Calculations on Zr4CN (space group F222) with PBEsol yield an electronic density of states near the Fermi level (within about 0.4 eV) of 0.595 states/eV per atom. With LAK, we obtain for neutral Se_{Pt} in TaPtSe2Te2 (space group P-3m1, no. 164) (24-atom cell) an electronic density of states near the Fermi level (within about 0.4 eV) of 0.349 states/eV per atom. Calculations on the (101) surface of Ru2ZnO6 (space group P42/mnm) (8.1 Å film) with HSE06 (remark: doubtful) yield a calculated direct band gap of 0.521 eV. Calculations on Mg6TeSe5 (space group C2/m, no. 12) with PET-OMat-S (machine-learned potential) yield a G_Hill of 37.88 GPa, a VRH-averaged elastic modulus E of 92.53 GPa, a highest phonon frequency at q = 0 for the cell used in the calculation of 313.2 cm-1, a mixing energy relative to MgSe and MgTe in the Fm-3m structure of 16.45 meV atom⁻¹, a Poisson's ratio (Voigt–Reuss–Hill average) of 0.221 and a vL (polycrystal) of 5.004 km/s. With LDA, we obtain for ordered HgSe0.75S0.25 (space group Cm, no. 8) a volume of 27.3 Å³ per atom. Calculations on VWMo2Si8 (space group Cmm2, no. 35) with PET-OMat-S (machine-learned potential) yield a bulk modulus B of 198 GPa. With HSE06+D3(BJ), we obtain for a 2D sheet of Nb2WMo2S10 (space group Cm, no. 8) (2 layers) a workfunction of 6.16 eV. Calculations on Nb2VW (space group Fm-3m, no. 225) with HSE06 (remark: doubtful: it includes the strain energy of another functional's geometry) yield an enthalpy of formation of 0.02 eV/atom. Calculations on SnClI (space group Pnma, no. 62) with r2SCAN+rVV10 yield a calculated largest energy gap near the Fermi level of 2.715 eV and a calculated HOMO-LUMO gap of 2.715 eV. Calculations on the (100) surface of IrPtNi2Al4 (space group I4mm) (10.1 Å film) with OFR2 yield an electronic density of states near the Fermi level (within about 0.2 eV) of 0.399 states/eV per atom. Calculations on neutral V_{Pd} (site 3 of 5) in WMnPd14 (space group P4/mmm, no. 123) (32-atom cell, from the pure elements) with r²SCAN yield a formation enthalpy of 1.67 eV. Calculations on Co4ZnSi3 (space group R3, no. 146) with PET-OMat-S (machine-learned potential) yield a volume of 11.2 Å³ per atom. Calculations on Sn_{Ge} in GeSe2 (space group I-42d, no. 122) (1 in 10) with HSE06 yield a calculated largest energy gap near the Fermi level of 2.592 eV and a calculated HOMO-LUMO gap of 2.592 eV. Experimentally, undoped GeSe2 (amorphous) has an optical gap of 2.2 eV (optical absorption). With HSE06, we obtain for As_{P} in Y4PSe2S (space group P2/m, no. 10) (1 in 4) a substitution energy E_sub of 0.36 eV. Calculations on the (100) face of CoAu2Zn5 (space group I4/mmm, no. 139) (7.9 Å film) with HSE06 (remark: doubtful: it includes the strain energy of another functional's geometry) yield a specific surface energy of 1.11 J/m2. With r²SCAN, we obtain for neutral V_{Ba} (next to 2 Cu and 10 Ge) in Ba2CuGe3 (space group Fmmm, no. 69) (24-atom cell, from the pure elements) a formation enthalpy of 3.56 eV.